DFT results

Q: What does DFT-r2SCAN give for orthorhombic HfNbPt₁₄ intermetallic in No. 65?
A: The average bond length from Nb to its 12 closest atoms is 2.778 Å.